DFT results

* gallium nitride, defect pair of boron on the gallium site and beryllium at an interstitial site, charge +1, spin 1/2, about Cs symmetry, nucleus: Ga with 4 N at 1.93 to 2.08 Å, 2.5 Å from the atom with the most spin, mean of 2 alike: HSE06 hybrid DFT (remark: this charge is never the stable one) nuclear quadrupole coupling constant (NQCC) of gallium-69 30.4 MHz, asymmetry of the EFG tensor 0.21, N↑ − N↓ in the atom's Voronoi cell 0.037 electrons, integrated s spin density inside the atomic PAW sphere -0.003 electrons, local p-channel spin population (PAW-sphere projection) 0.004 electrons, d-orbital spin population in the atom's PAW sphere 0.016 electrons
* monoclinic gallium oxide, defect pair of carbon on the oxygen site and chlorine on the oxygen site, charge 0, spin 1/2, on the O site with 3 Ga at a mean 1.91 Å and the O site with 4 Ga at a mean 2.01 Å, about Cs symmetry, nucleus: Ga with 5 O at 1.91 to 2.09 Å and 1 C at 2.19 Å, 2.19 Å from the atom with the most spin: HSE06 hybrid DFT (remark: this charge is never the stable one) nuclear quadrupole coupling constant (NQCC) of gallium-69 10.8 MHz, asymmetry of the EFG tensor 0.00, N↑ − N↓ in the atom's Voronoi cell 0.087 electrons, integrated s spin density inside the atomic PAW sphere 0.021 electrons, local p-channel spin population (PAW-sphere projection) 0.041 electrons, d-orbital spin population in the atom's PAW sphere 0.025 electrons